{"formula": "a-SiO2 surface with OH coverage of 4.1 nm⁻²", "case": "etch step (*O)SiF3 + H2(g) → *OH + SiHF3(g) (H2 breaking the last Si-O back bond; once the site has reacted with 2 HF), Si center with bond distances of 1.56, 1.57 and 1.57 Å to F and 1.60 Å to O before reaction, 1.60 Å bond cleaved, 1.45 nm² simulation cell", "xc": "rev-vdW-DF2//r2SCAN+rVV10", "remark": "not checked against measurements; a better way to the gas may need less; one patch of a glass that a learned potential made; one site of one small amorphous model; the surface is metastable, as it has a lower form", "energy required to desorb the volatile reaction product [eV]": 0.38}